Hf1 O2 S6 Ti1 Zr2 in C2, monoclinic
functional: DFT-PBEsol
effective mass of electrons: 0.41 m_0

Ti₂AlC MAX phase in P6₃/mmc, hexagonal, Cl_C, 1 in 8
functional: DFT (LDA)
DOS within ~0.4 eV of E_F: 0.461 states/eV per atom

(100)-oriented Ba1 Ni2 Sb1 Sn1 surface in P4/nmm, tetragonal, 4.5 Å film
functional: BEEF-vdW
work function Φ: 3.62 eV

ZrFe3B2 in P6/mmm, N substituting for B, 1 in 12
functional: DFT-HSE06
DOS within ~0.4 eV of E_F: 0.406 states/eV per atom
spin polarization near E_F: 0.02 %
total magnetic moment per cell: 45.69 μB
maximum local spin moment: 2.679 μB

Li5CuO4 in P-1
functional: SevenNet-0 (machine-learned potential)
enthalpy of formation: -1.53 eV/atom

(101̄0)-oriented Al3 Co1 Sc3 Sn2 surface in P6̄2m, hexagonal, 12.0 Å film
functional: vdW-DF3-opt1
work function Φ: 3.95 eV

Ti2Te3 in R-3, neutral Te-on-Ti antisite (7-fold site), 30-atom cell, Te-rich
functional: DFT-r2SCAN
E_f: 2.15 eV

stannite-type Cu₂CdSnTe₄, Hg_Cd, 1 in 4
functional: r2SCAN+SOC
substitution energy: 0.58 eV

Al5 Ga1 In2 S4 Se2 Te2 in Cm, monoclinic
functional: r2SCAN+D3(BJ)
enthalpy of formation: -0.72 eV/atom

(010)-oriented As1 S1 Y1 surface in Pnma, orthorhombic, 5.7 Å film
functional: DFT-HSE06
theoretical VBM–CBM gap: 0.00 eV

Ag1 Cu2 Ru1, (112̄0)-oriented slab, about 8 Å thick, with Pt for the outermost Ag
functional: HISS
work function Φ: 4.71 eV

Ga2Al4P3As3 in Pmm2, neutral Al vacancy (site 2 of 4), 24-atom cell, from the pure elements
functional: DFT-HSE06
remark: doubtful: it includes the strain energy of another functional's geometry
E_f: 5.33 eV

Al1 Ca2 O4 in I4/mmm, tetragonal, Cd_Al, 1 in 5
functional: DFT-PBEsol
DOS within ~0.4 eV of E_F: 0.544 states/eV per atom

(001)-oriented Sn1 Ti2 surface in Cmcm, orthorhombic, 8.9 Å film
functional: DFT-HSE06
theoretical VBM–CBM gap: 0.00 eV

Hg3 Te5 Zn2 in R3m, rhombohedral
functional: DFT-HSE06
lattice parameter along the a axis: 4.524 Å
unit-cell parameter c: 55.46 Å
crystallographic density D_x: 6.947 g/cm3
mean NN distance: 2.735 Å
minimum nearest-neighbour distance: 2.660 Å

(110)-oriented full-Heusler ScAu₂Al surface, 9.2 Å film
functional: vdW-DF-cx
remark: doubtful: it includes the strain energy of another functional's geometry
surface formation energy: 1.56 J m-2